## Al8P3As2Sb3 [P3m1], neutral antisite Al on the P sublattice (site 3 of 3), cell size N_atoms = 48
DFT (PBE) results
remark: doubtful: the moment doesn't fit the electron count, so bands are partly filled on this k-mesh
theoretical widest gap near the Fermi level: 0.282 eV
theoretical gap between filled and empty levels: 0.000 eV

## tausonite (SrTiO3), neutral Sr vacancy, cell size N_atoms = 40
DFT (PBE) results
theoretical widest gap near the Fermi level: 1.976 eV
theoretical gap between filled and empty levels: 0.000 eV
measured: undoped SrTiO3 (perovskite, Pm-3m): band gap 3.3 eV

## sulphotsumoite (Bi3Te2S), neutral interstitial S, cell size N_atoms = 36
HSE06 hybrid DFT results
theoretical widest gap near the Fermi level: 0.239 eV
theoretical gap between filled and empty levels: 0.239 eV

## CaMgRb2F6 [Fm-3m], neutral interstitial Mg, cell size N_atoms = 30
HSE06@PBE results
theoretical widest gap near the Fermi level: 6.353 eV
theoretical gap between filled and empty levels: 2.172 eV

## Sc2Ga2SiO8 [C2/m], neutral O vacancy (next to 3 Ga and 1 Sc), 39-atom cell
HSE06 hybrid DFT results
theoretical widest gap near the Fermi level: 3.811 eV
theoretical gap between filled and empty levels: 3.811 eV

## Si8O15N [C2]
HSE06@PBE results
theoretical widest gap near the Fermi level: 3.519 eV
theoretical gap between filled and empty levels: 2.815 eV
largest spin moment on one atom: 0.286 μB

## NaLiBa2As2 [P-62m]
HSE06@PBE results
theoretical widest gap near the Fermi level: 1.325 eV
theoretical gap between filled and empty levels: 1.325 eV

## Mg2SSe [I-4m2]
DFT (PBE) results
theoretical widest gap near the Fermi level: 2.700 eV
theoretical gap between filled and empty levels: 2.700 eV